DFT results

| crystal | symmetry | system | method | remark | result |
|---|---|---|---|---|---|
| hexagonal carborundum (SiC) | P63mc | substitutional P on the Si site at the (5,3) triple Shockley stacking fault on the (0001) plane, charge state +1 in 4H, measured from its bulk cubic site on whichever side of the polar fault is lower in energy, Zhdanov numbers listed towards the Si-terminated face | r2SCAN (VASP) | not checked against measurements; uncertain by about 0.01 eV from the potential step across the fault | segregation energy E_seg (negative if favorable) in locally cubic stacking, 0.9 Å from the fault center on the anion-face side 0.164 eV; E_site at d = 1.6 Å from the fault center (cation-face side, hexagonal layer) 0.236 eV; segregation energy E_seg (negative if favorable) in locally cubic stacking, 3.5 Å from the fault center on the anion-face side 0.097 eV; segregation energy in a cubic-stacked layer 4.1 Å from the fault centre towards the cation face 0.187 eV; E_site at d = 14.2 Å from the fault center (cation-face side, hexagonal layer) 0.298 eV |
| GaAs | F-43m | interstitial Cu at the coherent twin boundary on (111), a rotation twin, charge +1, relative to its lowest site in the bulk on the polar fault's lower-energy side | HSE06 on r2SCAN geometries (VASP) | not checked against measurements; uncertain by about 0.005 eV from the potential step across the fault | site energy at 1.5 Å from the fault center toward the cation face, next to 3 As and 3 Ga 0.039 eV |
| cubic metallic silver (Ag) | Fm-3m | interstitial carbon at an intrinsic stacking fault on the (111) plane, most favorable bulk site taken as the zero of energy | r2SCAN (VASP) | not checked against measurements | segregation energy at a site with 6 silver neighbours, 0.0 Å from the fault centre -0.181 eV; segregation energy at a site with 6 silver neighbours, 2.4 Å from the fault centre -0.089 eV; segregation energy at a site with 6 silver neighbours, 4.8 Å from the fault centre 0.001 eV |
| Ge | Fd-3m | Ti on Ge's site at the extrinsic stacking fault on (111), charge 0, relative to its site in the bulk | PBEsol on rescaled r2SCAN geometries (VASP) | not checked against measurements | site energy at 1.2 Å from the fault center (cubic stacking) -0.085 eV; E_seg (hexagonal stacking, 2.0 Å from the fault midplane) -0.123 eV; E_seg (hexagonal stacking, 4.5 Å from the fault midplane) -0.137 eV |
| Al | Fm-3m | Pb on Al's site at the intrinsic stacking fault on (111), relative to its site in the bulk | r2SCAN (VASP) | not checked against measurements | E_seg (hexagonal stacking, 1.2 Å from the fault midplane) -0.121 eV; site energy at 3.5 Å from the fault center (cubic stacking) -0.011 eV; site energy at 5.8 Å from the fault center (cubic stacking) -0.022 eV; site energy at 10.4 Å from the fault center (cubic stacking) 0.001 eV |
| cubic elemental silicon (Si) | Fd-3m | Si-site N at the (111) ESF, charge q = +1, vs. the same site in the bulk crystal | HSE06 on r2SCAN geometries (VASP) | not checked against measurements | site energy at 1.2 Å from the fault center (cubic stacking) 0.033 eV; E_seg (hexagonal stacking, 2.0 Å from the fault midplane) 0.015 eV; site energy at 5.1 Å from the fault center (cubic stacking) -0.001 eV |